Calculated properties

According to r2SCAN, Mo3Nb in contact with amorphous ZrO2 (remark: a learned potential made the glass; this method failed a lab check: effective work function on HfO₂) has an effective work function of 3.960 eV.
At the r2SCAN level, crystalline Zr3TiN4 on amorphous Al2O3 with 4.5 O/nm² between them (remark: a learned potential made the glass; this method failed its lab check) shows an effective work function of 4.757 eV.
At the r2SCAN level, ScTi in contact with amorphous Al2O3 (remark: a learned potential made the glass; this method failed a lab check: effective work function on HfO₂) shows an effective work function of 3.540 eV.
According to r2SCAN, LuW in contact with amorphous Al2O3 (remark: a learned potential made the glass; this method failed a lab check: effective work function on HfO₂) has an effective work function of 3.432 eV.
At the r2SCAN level, CaTa on amorphous SiO2 (remark: a learned potential made the glass) shows an effective work function of 2.961 eV, a metal work function after separation from the dielectric of 2.657 eV and an unrelaxed W_sep of 2.742 J/m^2.
According to r2SCAN, Ti3Mo in contact with amorphous SiO2 (remark: a learned potential made the glass) has an effective work function of 3.861 eV and a metal work function after separation from the dielectric of 3.519 eV.
At the r2SCAN level, AuPt in contact with amorphous SiO2 (remark: a learned potential made the glass) shows an effective work function of 5.035 eV, a metal work function after separation from the dielectric of 5.275 eV and an unrelaxed W_sep of 0.229 J/m^2.
According to r2SCAN, Ru3Lu in contact with amorphous HfO2 (remark: a learned potential made the glass; this method failed a lab check: effective work function on HfO₂) has an effective work function of 3.810 eV.